DFT results

Zr3Te [I-4, no. 82] (at 300 K) was studied in r2SCAN meta-GGA, where its cutoff frequency for 50% of the phonon heat transport equals 41 cm⁻¹ and its cutoff frequency for 90% of the phonon heat transport equals 113 cm⁻¹. Within r2SCAN meta-GGA, Sc2InIrO8 [Cmmm, no. 65] (at 300 K) is found to have a cutoff frequency for 50% of the phonon heat transport of 67 cm⁻¹ and a cutoff frequency for 90% of the phonon heat transport of 184 cm⁻¹. Within r2SCAN meta-GGA, Ag2PdCr2S6 [C2/m, no. 12] (at 600 K) is found to have a cutoff frequency for 50% of the phonon heat transport of 92 cm⁻¹ and a cutoff frequency for 90% of the phonon heat transport of 170 cm⁻¹. TlHoSe2 [R-3m, no. 166] (at 300 K) was studied in r2SCAN+rVV10, where its cutoff frequency for 50% of the phonon heat transport equals 38 cm⁻¹ and its cutoff frequency for 90% of the phonon heat transport equals 144 cm⁻¹.